{"formula": "α-cristobalite SiO2(101) surface with 4.9 single silanol groups per nm²", "case": "band of the symmetric N-C stretch of CH3 bonded to N (mixed with the rock of CH3 bonded to N; Si-N stretch of N bonded to two C and Si; the higher in wavenumber of 2 such; one mode per cell) at the reacting site after the step O-SiMe3* + SiH(NMe2)3 → O-SiH(NMe2)2* + SiMe3(NMe2) (earlier: SiMe3(NMe2) binds at O-H and loses NMe2 as HNMe2), 1.6 nm² cell", "xc": "r²SCAN+rVV10", "remark": "such values missed their lab check in r2SCAN+rVV10; the product may have lower forms", "harmonic wavenumber [cm-1]": 1019, "harmonic wavenumber with D in place of H [cm-1]": 856}